Computed values

| Crystal | Symmetry | Method | Remark | Result |
|---|---|---|---|---|
| rhombohedral Mo₂RuCo₃ | R-3m | r²SCAN | - | n at 193 nm 0.908; absorption index k at 193 nm 2.611 |
| rhombohedral Mg₃CoO₆ | R-3 | PET-OMat-S (machine-learned potential) | - | cell volume per atom 10 Å³ per atom |
| monoclinic Mg₂Ge₂NSb₃ | C2 | PET-MAD-S 1.6 (machine-learned potential) | - | compression modulus 52 GPa |
| Ta2TiSi3C6 | P3m1 | LAK | doubtful: it includes the strain energy of another functional's geometry | formation energy per atom -0.1 eV atom⁻¹ |